First-principles data

Calculations on Be replacing Ga (Be(Ga)) in luzonite Ga0.75Al0.25As (an ordered alloy) with DD-RSH-CAM + a hydrogenic model with r2SCAN's band mass (remark: this method missed its lab check) yield a transition level above valence band (0/-1) of 0.04 eV and a transition level below conduction band (0/-1) of 1.85 eV. Calculations on Y substitution at W paired with a neighbouring H adatom, free-standing 2D 2H-WS2 with HSE06 (remark: the same atoms are lower as another defect; such values missed their lab check) yield a transition level above valence band (0/-1) of 0.99 eV, a transition level below conduction band (0/-1) of 1.38 eV, a transition level relative to the vacuum level (0/-1) of -5.13 eV, a transition level above valence band (-1/-2) of 2.07 eV, a transition level below conduction band (-1/-2) of 0.29 eV and a transition level relative to the vacuum level (-1/-2) of -4.04 eV. Calculations on the Ca–Be complex (Ca(Al)–Be(Al)) in AlN (in its lowest form at each charge) with DD-r2SCAN (remark: the pair may not be bound; its two charges lie on unlike sites or axes; not checked against measurements) yield a transition level above valence band (-1/-2) of 2.64 eV, a pressure coefficient of the transition level's height above the valence band (-1/-2) of 9 meV/GPa and a pressure coefficient of the transition level's depth below the conduction band (-1/-2) of 35 meV/GPa. Calculations on C on N's site beside a vacancy of N in free-standing monolayer h-BN with rev-vdW-DF2 (remark: such values missed their lab check) yield a transition level above valence band (+1/0) of -0.10 eV, a transition level relative to the vacuum level (+1/0) of -6.07 eV, a transition level above valence band (0/-1) of 3.96 eV and a transition level relative to the vacuum level (0/-1) of -2.02 eV.